Calculated properties

r²SCAN predicts that the Al/O/Al sandwich with fcc (111) leads and an O coverage of 14.5 atoms/nm² (written from bottom to top, close-packed rows parallel, upper lead a twin of the lower) (remark: this method missed its lab check; an idealized interface; the parted faces rebuild) has a separation energy per unit area at the weakest plane of 0.69 J m-2.
GGA-PBEsol gives (303̄2)[12̄10] STGB in hcp Ru (remark: not checked against measurements) a work of separation per unit area of 5.35 J m-2.
RPBE gives two CsCl-type IrAl(110) electrodes joined by 7.9 F atoms per nm² (from bottom to top, no twist between close-packed directions) (remark: the same calculation in r2SCAN missed its lab check; an idealized interface; the parted faces rebuild; a lower structure may exist) a separation energy per unit area at the weakest plane of 1.74 J m-2.
RPBE predicts that CsCl-type NiAl containing a Σ17 (530)[001] symmetric tilt boundary (remark: not checked against measurements) has a work of separation per unit area of 2.48 J m-2.
GGA-PBEsol predicts that the Σ11 (110)/(-7 -7 12)[1-10] asymmetric tilt grain boundary in bcc W (remark: not checked against measurements) has a work of separation per unit area of 4.76 J m-2.
GGA-PBEsol gives the Σ39 (752)[-111] symmetric tilt grain boundary in bcc Nb (remark: not checked against measurements) a work of separation per unit area of 3.89 J m-2.
RPBE predicts that fcc Rh Σ3 (771)/(113) [11̄0] asymmetric tilt grain boundary (remark: not checked against measurements) has a work of separation per unit area of 3.61 J m-2.
r²SCAN predicts that the Σ7 (321)[-111] symmetric tilt grain boundary in bcc Fe (remark: not checked against measurements; r2SCAN probably overstates its magnetism) has a work of separation per unit area of 3.98 J m-2.
GGA-PBEsol predicts that the C11b MoSi₂ (431) twin boundary (remark: not checked against measurements) has a work of separation per unit area of 3.52 J m-2.
r²SCAN gives the WC-type WC (415̄1) twin boundary (remark: not checked against measurements) a work of separation per unit area of 4.39 J m-2.
GGA-PBEsol predicts that the Σ5 (210)[001] symmetric tilt grain boundary in rutile TiO2 (remark: not checked against measurements; may depend on the cell's size; a lower structure may exist) has a work of separation per unit area of 1.03 J m-2.
r²SCAN predicts that the Σ29 (520)[001] symmetric tilt grain boundary in CsCl-type RuAl (remark: not checked against measurements; a lower structure may exist) has a work of separation per unit area of 3.71 J m-2.
GGA-PBEsol gives the Σ83 (119)[1-10] symmetric tilt grain boundary in rock-salt TiN (remark: not checked against measurements) a work of separation per unit area of 1.59 J m-2.
r²SCAN gives a Σ = 83 (119) symmetric tilt grain boundary about the [11̄0] axis in fcc Cu (remark: not checked against measurements; the cut leaves faces that lie above the crystal's plain ones; may depend on the cell's size) a work of separation per unit area of 3.16 J m-2.
GGA-PBEsol gives the Σ19 (532)[-111] symmetric tilt grain boundary in diamond-cubic Si (remark: not checked against measurements) a work of separation per unit area of 2.35 J m-2.
RPBE predicts that the (314̄4) twin boundary in Mg-type Re (remark: not checked against measurements; may depend on the cell's size) has a work of separation per unit area of 4.99 J m-2.
r²SCAN gives the Σ29 (520)[001] symmetric tilt grain boundary in bcc Mo (remark: not checked against measurements) a work of separation per unit area of 4.58 J m-2.
RPBE gives the (224̄5) TB in WC-type TaN (remark: not checked against measurements; a lower structure may exist; the cut leaves faces that lie above the crystal's plain ones) a work of separation per unit area of 3.05 J m-2.
r²SCAN gives the (021) TB in MnP-type NiSi (remark: not checked against measurements) a work of separation per unit area of 3.04 J m-2.
RPBE gives the Σ5 (310)[001] symmetric tilt grain boundary in rock-salt ZrN (remark: not checked against measurements) a work of separation per unit area of 1.49 J m-2.
RPBE predicts that the Σ5 (430)/(100)[001] asymmetric tilt grain boundary in bcc Ta (remark: not checked against measurements) has a work of separation per unit area of 3.31 J m-2.
GGA-PBEsol gives the Σ83 (735)[11-2] symmetric tilt grain boundary in rock-salt HfN (remark: not checked against measurements) a work of separation per unit area of 3.32 J m-2.
RPBE predicts that the (112)[1-10] symmetric tilt grain boundary in θ-CuAl2 (remark: not checked against measurements; a lower structure may exist) has a work of separation per unit area of 1.83 J m-2.
r²SCAN gives the Σ13 (320) twin boundary in B20 CoSi (remark: not checked against measurements; r2SCAN probably overstates its magnetism; the cut leaves faces that lie above the crystal's plain ones) a work of separation per unit area of 3.47 J m-2.
r²SCAN gives the (307)[010] symmetric tilt grain boundary in C11b WSi2 (remark: not checked against measurements; the cut leaves faces that lie above the crystal's plain ones) a work of separation per unit area of 3.93 J m-2.
r²SCAN gives a (123) twin boundary in C54-structured TiSi₂ (taking a as the shortest and c as the longest cell axis) (remark: not checked against measurements; a lower structure may exist) a work of separation per unit area of 2.59 J m-2.
GGA-PBEsol gives the β-Sn (311) twin boundary (remark: not checked against measurements; the work of separation may be too high; the cut leaves faces that lie above the crystal's plain ones; may depend on the cell's size; the boundary is a wide layer) a work of separation per unit area of 1.01 J m-2.
r²SCAN gives the Σ59 (7-13)[11-2] symmetric tilt grain boundary in rock-salt MgO (remark: not checked against measurements) a work of separation per unit area of 1.76 J m-2.
GGA-PBEsol gives the Σ7 (321)[-111] symmetric tilt grain boundary in rock-salt TiC (remark: not checked against measurements) a work of separation per unit area of 4.21 J m-2.
HSE06 gives the (1̄21) twin plane in monoclinic HfO₂ (remark: not checked against measurements) a work of separation per unit area of 1.69 J m-2.
RPBE predicts that the Σ11(113)[11̄0] symmetric tilt GB in fcc Ag (remark: not checked against measurements) has a work of separation per unit area of 1.18 J m-2.
HSE06 predicts that the Σ11 (332)[1-10] symmetric tilt grain boundary in diamond-cubic Ge (remark: not checked against measurements; may not be converged; may depend on the cell's size) has a work of separation per unit area of 2.10 J m-2.